First-principles data

- AlF3 (space group P-1): r2SCAN meta-GGA formation energy -3.84 eV per atom; vs experiment: AlF3 (R-3c): formation enthalpy -360.5 kcal/mol
- trigonal IrGe4 (space group P3121): r2SCAN meta-GGA formation energy -0.12 eV per atom
- rhombohedral Mn(AsF6)2 (space group R-3): r2SCAN+U+rVV10 formation energy -2.44 eV per atom
- monoclinic La2Gd4O9 (space group C2/m): r2SCAN meta-GGA formation energy -3.68 eV per atom
- monoclinic Ba6GeO2 (space group C2/m): r2SCAN+rVV10 formation energy -1.42 eV per atom
- tetragonal AgCuZnSiS4 (space group I-4): HSE06 hybrid DFT formation energy -0.66 eV per atom
- monoclinic KNaIn2F6 (space group Pc): r2SCAN+rVV10 formation energy -2.75 eV per atom
- rhombohedral Y8C3 (space group R-3m): r2SCAN+D4 formation energy -0.30 eV per atom